Computed values

solid Ti(C8H14NO2)2(NEt2)2 (C8H14NO2 has SMILES COCCN=C(C)C=C(C)[O-]) (molecular crystal, space group P21/c, 4 formula units per primitive cell, hypothetical packing copied from the Zr analogue) was studied in r2SCAN-D4//rev-vdW-DF2 (remark: the same calculation in rev-vdW-DF2 missed its lab check on differences between like compounds), where its static energy of sublimation ΔE_sub, phonons and molecular vibrations excluded equals 133.7 kJ/mol, its heat of sublimation at 298 K (approximated as static energy − 2RT) equals 128.8 kJ/mol and its D4 contribution to ΔE_sub (static) equals 97.7 kJ/mol.

Within HSE06, Zn_Hf point defect close to the interface of amorphous HfO2 on amorphous InGa3Zn2O8 (5.6 Å into the amorphous HfO2 from interface 2, at a site bonded to 7 O) (remark: one site in one model; includes a wider rearrangement of the stack; involves a charge at which the stack's own anions bond to each other; not converged with the cell's size; this method missed its lab check) is found to have a defect effective U parameter centered on charge state +1 of -0.76 eV, a defect effective U parameter centered on charge state 0 of 1.04 eV and a defect effective U parameter centered on charge state -1 of -0.43 eV.

Within r2SCAN+rVV10, a free-standing (100) slab of polar orthorhombic (Pca21) ZrO2 with 6 cation layers (polar axis c, 1×2 cell, bare, doped with 1 Hf for Zr per 51 Å² cell, dopants in the second cation layer) (remark: this method missed its lab check; the doped film is only metastable; the doped film is only metastable with the dopants in the middle) is found to have a segregation energy from the film's middle (negative if favorable) of 0.014 eV per Hf.

Within HISS, interstitial Fe in alpha-Al2O3 (R-3c) (net spin 2 μB at charge +2 and 3 μB at charge +1, in a metastable form at charge +2) (remark: a lower electronic state was found) is found to have a configuration coordinate displacement ΔQ for the +2/+1 transition of 1.31 amu^½ Å and a ΔR_max between charge states +2 and +1 of 0.14 Å.

Within r2SCAN, a tungsten-on-hafnium substitution in ferroelectric orthorhombic hafnia (net spin 1 μB at charge +1 and 2 μB at charge 0) is found to have a configuration coordinate displacement ΔQ for the +1/0 transition of 1.62 amu^½ Å and a ΔR_max between charge states +1 and 0 of 0.10 Å.

Within r2SCAN on HSE06 geometries, a phosphorus-on-nitrogen substitution complexed with an iron-on-gallium substitution in gallium(III) nitride (charge +1, spin 2, about C3v symmetry, nucleus: Ga with 4 N at 1.92 to 1.98 Å, 2.91 Å from the atom with the most spin, mean of 3 alike) (remark: may be spin-contaminated; the isotropic part lacks core polarization; in a test radical the isotropic part was over 25% off the all-electron value) is found to have a gallium-69 contact hyperfine constant of 6.62 MHz and a b(⁶⁹Ga) (axial hf term, A∥ = a + 2b) of 0.86 MHz.

the loss of one Cl atom from adsorbed SiCl3N(CH3)2 to the Si/Ti-terminated Ti5Si3(0001) surface, leaving SiCl2N(CH3)2* and Cl* was studied in harmonic transition-state theory on optB88-vdW//rev-vdW-DF2 (remark: the same calculation in rev-vdW-DF2 missed its lab check on barriers; the program warned about an electronic state; the saddle is mainly another motion than the bond's breaking), where its log10 of the forward rate constant in s⁻¹ at 200 °C equals 12.6, its log10 of the forward rate constant in s⁻¹ at 300 °C equals 12.8, its log10 of the forward rate constant in s⁻¹ at 400 °C equals 12.9, its log₁₀(k_−1/s⁻¹), reverse step, per site with θ = 1 for each reacting adsorbate, T = 300 °C equals -20.7 and its common logarithm of the reaction probability per molecule striking the surface from the gas at 300 °C equals 0.0.

An O atom (bonded to 1 H at 1.00 Å and 2 Ge at 1.81 to 2.06 Å; bonded to the added H; 1.9 Å into the amorphous GeO2 from the interface) at interstitial H (charge -1; 1.0 Å into the amorphous GeO2 from the interface) in a stack of GeO2 on Ge(001) was studied in PBEsol ΔSCF on HSE06 geometries (remark: atoms' shifts narrowly missed their lab check; one small model of the interface; includes a wider rearrangement of the stack; atoms move off their sites; the H stays a proton, with its electrons on the stack's own atoms), where its ΔBE(O 1s) vs. the interior mean of defect-free amorphous GeO2 equals -0.06 eV, its O 1s binding energy shift due to initial-state effects, relative to the line averaged over the interior of the amorphous GeO2 before the defect is introduced equals 0.41 eV and its O 1s binding energy shift arising from final-state effects, relative to the average line inside the amorphous GeO2 in the absence of the defect equals -0.47 eV.

the elementary step cyclo[C(O)CH2CH2CHCHCH2CH2CH]* → cyclo[C(O)CH2CH2CCHCH2CH2CH]* + H* on the Pt(111) surface was studied in harmonic transition-state theory on RPBE//rev-vdW-DF2, where its log10 of the forward rate constant in s⁻¹ at 200 °C equals 5.5, its log10 of the forward rate constant in s⁻¹ at 300 °C equals 6.8, its log10 of the forward rate constant in s⁻¹ at 400 °C equals 7.8 and its log₁₀(k_−1/s⁻¹), reverse step, per site with θ = 1 for each reacting adsorbate, T = 300 °C equals 6.7.

Within ωB97M-V/SMD//B3LYP-D4, the fifth transition state in the aqueous cleavage of the Ge-Ge bond of Ge(OH)3-GeH3 (a cluster model of germanium) by water (helped by H3PO4) (3 further explicit waters, etchant at 1 mol/L, associative path; at this point: 2 H transfers) is found to have a charge of the central Ge in Knizia's intrinsic atomic orbital scheme of 1.80 e and a q_IAO(leaving Ge) of -0.20 e.

Pt on Zr's site in monoclinic ZrO2 (P21/c) (net spin 1 μB at charge +1 and 0 μB at charge 0) was studied in HISS (remark: this method missed its lab check), where its charge-state transition level (1+/0) referenced to the VBM equals 1.29 eV and its charge-state transition level (1+/0) under the CBM equals 4.85 eV.

Within r2SCAN, an O atom (neighbours In at 2.08 Å (which has 5 O), In at 2.12 Å (4 O), In at 2.38 Å (4 O); H at 2.25 Å; 2.16 Å from the defect) at an O vacancy with one H 3.5 Å away (charge -1; as H on metal; the missing O was bonded to 3 In and 1 Ga; the metals nearest to the vacant site are In at 1.6 Å, In at 1.8 Å, In at 2.2 Å, Zn at 3.5 Å and Ga at 3.6 Å) in amorphous InGaZnO4 (remark: such values missed their lab check; a learned potential made the glass; metals trap two of the electrons, and in HSE06 such forms are almost never as stable as charge +1) is found to have an oxygen-17 quadrupolar coupling C_Q of 5.01 MHz and an EFG asymmetry parameter η of 0.31.

the gas-phase reaction MoCp2 + Si(OH)(CH3)(OSiH3)2 → MoH(OSi(CH3)(OSiH3)2)Cp2 (second reactant: a molecular model of a silanol beside a methyl; surface modeled: a low-k organosilicate) was studied in PW6B95-D3(BJ)//ωB97X-D3(BJ) (remark: not checked against measurements), where its ΔH‡ (298 K, triplet path, vs. separated reactants) equals 71.1 kJ/mol.

Within RPBE//r2SCAN+rVV10, the reaction O-In(NMe2)2* + H2O → O-In(NMe2)(OH)* + HNMe2 (co-reactant's ligand exchange; following O-H* + In(NMe2)3 → O-In(NMe2)2* + HNMe2; the grafted In is bonded to one O and one OH of the surface) on OH-terminated α-cristobalite SiO2(101) with 4.9 OH nm⁻² as single silanols (1.63 nm² cell) (remark: not checked against measurements; the starting surface has a lower form) is found to have an adsorption energy prior to reaction (negative values indicate binding) of -0.31 eV, an overall reaction energy ΔE (isolated reactants → isolated products) of -0.49 eV, a reaction energy from isolated reactants to adsorbed products (before desorption) of -0.45 eV and a desorption energy E_des of the gaseous product of -0.04 eV.

Within HSE06, a ruthenium-on-tin substitution in rutile stannic oxide (P42/mnm, #136) (charge +1, spin 3/2, about D2h symmetry, nucleus: O with 3 Sn at 2.05 to 2.07 Å, 3.62 Å from the atom with the most spin, mean of 4 alike) is found to have an isotropic ¹⁷O hyperfine constant A_iso of -0.14 MHz, a ¹⁷O anisotropic HFCC A_aniso (A∥ = A_iso + 2A_aniso) of -0.23 MHz, an e²qQ/h for ¹⁷O of 6.75 MHz, an EFG asymmetry parameter η of 0.09, a net spin within the atom's Voronoi cell of 0.001 electrons and an integrated p spin density inside the atomic PAW sphere of 0.001 electrons.

Within HSE06, N on O's site near the interface of amorphous Al2O3 on amorphous InGaZnO4 (2.7 Å into the amorphous InGaZnO4 from interface 2, at a site bonded to 1 Ga + 2 In + 1 Zn) (remark: one site in one model) is found to have a net spin magnetic moment in charge state 0 of 1 μ_B, a shortest bond distance from the N atom, to a neighbouring Ga, charge state 0 of 1.903 Å, a q_IAO(N), charge state 0 of -0.79 e and a Hirshfeld spin population of the most spin-polarized atom, N, charge state 0 of 0.78 μ_B.

The band of the antisymmetric N-H stretch of weakly hydrogen-bonded NH2 bonded to Hf and Si (the lower in wavenumber of 2 such; one mode per cell) at the reacting site before the step N-HfCl(NH2)2* + NH3 → N-Hf(NH2)3* + HCl (earlier: HfCl4 binds at N-H and loses Cl as HCl, then NH3 replaces the grafted group's Cl with NH2, releasing HCl (twice)) on (0001) surface of β-Si3N4 bearing 6.0 NH2 and 6.0 NH per square nanometer (1.5 nm² cell) was studied in rev-vdW-DF2 (remark: not checked against measurements), where its absolute IR intensity A per cell (E-field perpendicular to the surface) equals 10 km/mol.

Within HSE06 ΔSCF on r2SCAN geometries, an O atom (of a hydroxyl; neighbours In at 2.21 Å (which has 5 O), In at 2.24 Å (6 O), In at 2.25 Å (6 O); H at 0.970 Å; 0.97 Å from the defect) at an O vacancy holding two H (charge +2; as one H on metal and a hydroxyl; the missing O was bonded to 3 In and 1 Ga; nearest metals In at 2.1 Å, Ga at 2.2 Å, In at 2.2 Å, In at 2.5 Å and In at 3.4 Å) in amorphous In-Ga oxide (In:Ga = 3:1) (remark: a learned potential made the glass; without the cell's charged background, about 0.2 eV higher per unit of positive charge) is found to have an O 1s BE shift vs. mean O BE of the defect-free film of 2.23 eV.

Within RPBE at r2SCAN's lattice, B on Al's site next to C on N's site in wurtzite AlN (P63mc) (charge 0, C1 but nearly Cs symmetry) is found to have a bond length r(B–C) in the defect centre of 1.645 Å.

Within PBEsol ΔSCF on HSE06 geometries, an O atom (bonded to 1 Al at 1.80 Å and 2 Hf at 2.08 to 2.24 Å; 2.4 Å from the defect's centre; 0.8 Å into the amorphous HfO2 from the interface) at interstitial H (charge -1; 0.2 Å into the amorphous HfO2 from the interface) in a stack of amorphous Al2O3 capped with amorphous HfO2 (remark: atoms' shifts narrowly missed their lab check; one small model of the interface; includes a wider rearrangement of the stack) is found to have an O 1s core-level shift (CLS) referenced to the same atom in the defect-free cell of -0.15 eV, an O 1s binding-energy shift excluding final-state screening, vs. the same atom with no defect of -0.16 eV and a final-state (screening) contribution to the O 1s binding energy shift relative to the same atom in the defect-free structure of 0.01 eV.

the reaction Ti(CH3)Cl2* → Ti(CH3)Cl* + Cl* on Si/Ti-terminated C54-TiSi2(131) (axes a < b < c) was studied in rev-vdW-DF2, where its Ti–Cl distance in the transition state, breaking bond equals 3.36 Å, its ν‡ (magnitude of the imaginary frequency, fixed slab) equals 71 cm⁻¹, its q_Bader(ads) at the TS equals -0.50 e and its ZPE(TS) − ZPE(reactant state) equals -0.01 eV.

A recoiling N atom in BN (F-43m) (bonded to 4 B, 184-atom cell at 0 K, kicked along [0.17 -1 0.01], 48° from pointing at a bonded neighbour, on a line that passes 0.6 Å from the N atom 3.6 Å ahead, one trajectory after a recoil of 29.7 eV) was studied in PBEsol on r2SCAN geometries (remark: not checked against measurements), where its trajectory's peak potential energy above that of the defect-free crystal equals 24.66 eV.

[Ru(C2H6NO)(C2H7NO)(H2O)2]²⁺ dissolved in water (octahedral, doublet, ligand bound by 1 alcohol O, 1 alcohol OH and 2 amine N, protonated at coordinated alcohol O; ligand, in any protonation state: ethanolamine) was studied in ωB97M-V/SMD//B3LYP-D4 with 12 explicit outer waters, where its total IAO charge of the explicit outer hydration shell equals 0.43 e.

Within harmonic transition-state theory on RPBE//rev-vdW-DF2, the reaction Hf(CH3)2Cp2* → Hf(cyclo[CCHCHCHCH])(CH3)2(Cp)* + H* on Hf/N-terminated HfN(100) (remark: an adsorbed state has a lower form, perhaps behind a barrier; the saddle has no imaginary mode on a rigid slab; the reactant is unbound in this method, so this means little) is found to have a log10 of the forward rate constant in s⁻¹ at 200 °C of 2.7, a log10 of the forward rate constant in s⁻¹ at 300 °C of 4.1 and a log10 of the forward rate constant in s⁻¹ at 400 °C of 5.2.

O interstitial near the amorphous Al2O3/amorphous SiO2 interface (0.3 Å into the amorphous SiO2 from interface 2, bonded to 1 Al + 1 O + 1 Si at charge 0, bonded to 3 Al at charge -2, Fermi level at the VBM of amorphous Al2O3, against O2 molecules) was studied in HISS (remark: one site in one model; its depth differs with its charge; not checked against measurements), where its defect formation energy E_f for q = -1 equals 4.24 eV and its defect formation energy E_f for q = -2 equals 6.31 eV.

An O atom (bonded to 2 In and 1 Ga; 2.18 Å from the defect) at an O vacancy with two H 3.5 and 4.1 Å away (charge 0; as two H on metals; the missing O was bonded to 1 In and 2 Ga; the metals nearest to the vacant site are Ga at 2.0 Å, In at 2.0 Å, Ga at 2.3 Å, In at 3.0 Å and In at 3.5 Å) in amorphous In-Ga-O with In:Ga = 1:2 was studied in HSE06 on r2SCAN geometries (remark: such values missed their lab check; a learned potential made the glass), where its oxygen-17 quadrupolar coupling C_Q equals 5.86 MHz.

SiIOCH(CH2N(CH3)2)(CH3) adsorbed on NiSi(010) with mixed Ni/Si termination (lattice axes ordered b < a < c) was studied in r2SCAN+rVV10//rev-vdW-DF2 (remark: the same calculation in rev-vdW-DF2 missed its lab check; some starts fell apart, so it may be short-lived), where its formation energy (against CH4(g), NH3(g), H2O(g), SiH4(g), HI(g) and H2(g)) equals 0.87 eV.

The reaction Si-O + H2 → Si-H + H-O of one molecule with one Si-O bond in La2Si2O7 in the amorphous state (at one 1.61 Å bond picked as typical, with the attacked Si bonded to 4 O, and the leaving O to 1 Si and 2 La at angles of 95° and 139° to the bond) was studied in rev-vdW-DF2 on r2SCAN+rVV10 geometries (remark: the same calculation in r2SCAN+rVV10 missed its lab check on reaction energies; a learned potential made the glass; other bonds change too; the search is unsure in glasses with a metal; the attacked bond doesn't fully break), where its ΔE_rxn (vs. free molecule + empty glass, negative = favourable) equals 1.48 eV.

Zn2SnO4 (P4122) with 25% W substitution for Sn (3.1×10²¹ cm⁻³) (periodic array of neutral dopants, at the undoped r2SCAN lattice, no spin-orbit coupling) was studied in HSE06 on r2SCAN geometries (remark: not checked against measurements), where its calculated ε̄_d(maj) − E_V of the in-gap W d level, majority spin equals 2.82 eV, its calculated low-energy edge of the majority-spin tungsten d level in the forbidden gap, referenced to the valence band top equals 2.66 eV, its calculated upper edge of the majority-spin W d in-gap level relative to the VBM equals 2.97 eV, its electron filling of the spin-majority W d-derived gap level equals 100 % and its percentage of the majority-spin W d level in the gap residing on W equals 74 %.

Within binary-encounter-Bethe (BEB) theory on G0W0 levels//ωB97X-D3(BJ), gaseous AlMe(hfac) (name: (hexafluoroacetylacetonato)(methyl)aluminium) (remark: not checked against measurements) is found to have a Maxwellian electron-impact ionization rate coefficient at T_e = 2 eV of 3.7e-16 m³/s, a Maxwellian electron-impact ionization rate coefficient at T_e = 3 eV of 2.8e-15 m³/s, a Maxwellian electron-impact ionization rate coefficient at T_e = 5 eV of 2e-14 m³/s and a Maxwellian electron-impact ionization rate coefficient at T_e = 10 eV of 1.2e-13 m³/s.

Within HSE06, Si on Hf's site near the interface of monoclinic HfO2(001) on amorphous SiO2 (1.3 Å into the monoclinic HfO2 from interface 1, at a site bonded to 7 O) (remark: one site in one model) is found to have a net spin magnetic moment in charge state +2 of 0.00 μ_B, a shortest bond distance from the Si atom, to a neighbouring O, charge state +2 of 1.692 Å and a q_IAO(Si), charge state +2 of 1.68 e.

Within RPBE//rev-vdW-DF2, Me-amd adsorbed on Si-terminated NiSi2(111) precovered with 5.2 Cl per nm² (1.15 nm² cell, Me-amd: N,N'-dimethylacetamidinate) (remark: the same calculation in rev-vdW-DF2 missed its lab check on clean surfaces) is found to have a formation energy taking CH4(g), NH3(g) and H2(g) as reference states of 4.87 eV and a ΔE_ads relative to the clean surface (positive = weaker adsorption) of -0.03 eV.